Calculated properties

GaCdSbS (space group R3m, #160) | r²SCAN+rVV10 | √⟨u²⟩ per Cartesian component for Cd at 298 K: 0.129 Å | √⟨u²⟩ per Cartesian component for Ga at 298 K: 0.115 Å | √⟨u²⟩ per Cartesian component for Sb at 298 K: 0.109 Å | √⟨u²⟩ per Cartesian component for S at 298 K: 0.112 Å